The O atom (of those within 4 Å) whose 1s level changes most at an O vacancy (charge 0) in amorphous In-Ga-Zn oxide (In:Ga:Zn = 1:3:6) was studied in LAK with a full core hole on r2SCAN geometries (remark: such values missed their lab check; a learned potential made the glass; some sites may ionize in a larger cell; some sites include a lasting rearrangement of the glass), where its site-to-site variation in the centroid shift of the oxygen K-edge absorption spectrum (1σ, 33 sites) equals 0.14 eV, its defect-induced shift of the O K-edge XANES centroid for the same atom (mean of the 3 sites with 1 Ga + 2 Zn coordination) equals -0.08 eV, its defect-induced shift of the O K-edge XANES centroid for the same atom (mean of the 9 sites with 1 Ga + 3 Zn coordination) equals -0.01 eV, its mean O K-edge center-of-mass shift with respect to the defect-free structure at the same site, 5 sites bonded to 1 In, 1 Ga and 2 Zn equals -0.16 eV and its defect-induced shift of the O K-edge XANES centroid for the same atom (mean of the 3 sites with 1 In + 3 Zn coordination) equals -0.08 eV.
The O atom (of those within 4 Å) whose 1s level changes most at an O vacancy (charge +2) in amorphous Ga-Zn-O with Ga:Zn = 2:1 was studied in r2SCAN with a full core hole (remark: such values missed their lab check; a learned potential made the glass; some sites include a lasting rearrangement of the glass), where its site-to-site variation in the centroid shift of the oxygen K-edge absorption spectrum (1σ, 34 sites) equals 0.32 eV, its defect-induced shift of the O K-edge XANES centroid for the same atom (mean of the 14 sites with 2 Ga + 1 Zn coordination) equals -0.07 eV, its defect-induced shift of the O K-edge XANES centroid for the same atom (mean of the 3 sites with 2 Ga + 2 Zn coordination) equals -0.12 eV, its O K-edge XAS centroid shift versus the same atom in the defect-free cell, averaged over 9 sites with 3 Ga neighbours equals -0.24 eV, its defect-induced shift of the O K-edge XANES centroid for the same atom (mean of the 3 sites with 3 Ga + 1 Zn coordination) equals 0.06 eV and its defect-induced shift of the O K-edge XANES centroid for the same atom (mean of the 3 sites with 1 Ga + 3 Zn coordination) equals -0.51 eV.